DFT results

tetragonal NaAlSi (space group P4/nmm), -2% (001) biaxial strain by PBEsol => out-of-plane strain normal to (001) 1.167 %
tetragonal Mg2CdZnTe4 (space group I-42m), -2% (001) biaxial strain by HSE06 => out-of-plane strain normal to (001) 2.477 %
Pd4Cu3Ge (space group I4/mmm), -1.2% biaxial strain in the (001) plane by r2SCAN => out-of-plane strain normal to (001) 1.793 %
Pb4MnSe2Te3 (space group I4mm), +1.2% biaxial strain in the (001) plane by HSE06 (remark: not the ground state) => out-of-plane strain normal to (001) -0.229 %
Hf2Ir2Co2GaAl (space group P-4m2), -1.6% biaxial strain in the (001) plane by PBEsol => out-of-plane strain normal to (001) 2.349 %
chalcopyrite magnesium silicon nitride, +1.2% (001) biaxial strain by PBEsol => out-of-plane strain normal to (001) -1.962 %
tetragonal Hg4ZnSeTe4 (space group I-4m2), -2% (001) biaxial strain by r2SCAN => out-of-plane strain normal to (001) 2.639 %
Hf2OCl5 (space group I4/mmm), +2% biaxial strain in the (001) plane by r2SCAN => out-of-plane strain normal to (001) -0.487 %